crystal, symmetry, theory, avg. Im ε_inter for λ from 800 to 2500 nm
antiperovskite Tm3InN, -, DFT-r2SCAN, 2.8
barium vanadium arsenide BaV2As2, I4/mmm, DFT-r2SCAN, 12
Hf6N, P-31m, DFT-r2SCAN, 36
Y4C2SbS, P-6m2, DFT-r2SCAN, 11
MoNi2Si2, P4/mbm, DFT-r2SCAN, 27
Er-Zn compound ErZn12, I4/mmm, DFT-r2SCAN, 44
W-Ni-Cu compound WNi6Cu, P4/mmm, DFT-r2SCAN, 66
lanthanum magnesium sulfide La5MgS8, I-4, DFT-r2SCAN, 3.6
BaSrGa2Si2, P-3m1, DFT-r2SCAN, 8.3
rock-salt hafnium(III) nitride, Fm-3m, DFT-r2SCAN, 1.5
Nb-V-Ga compound NbV2Ga, P4/mmm, DFT-r2SCAN, 34
zirconium indium carbide Zr3InC, Cmcm, DFT-r2SCAN, 17
Ca-Zn-Al compound CaZnAl3, I-4m2, DFT-r2SCAN, 26
Nb5Ru6Sb, Immm, DFT-r2SCAN, 37
MgFe6Sn6, P6/mmm, DFT-r2SCAN, 40
lanthanum palladium oxide LaPdO3, R-3c, DFT-r2SCAN, 5.5